Calculated properties

crystal; case; theory; remark; work function Φ of the adsorbate/substrate system [eV]
bare Cu(111) surface; adsorbed product of the step NMe2* → NMe* + CH3* (earlier: NMe2 is adsorbed alone), θ = 1.14 nm⁻²; r2SCAN on r2SCAN+rVV10 geometries; the product may have lower forms; 4.24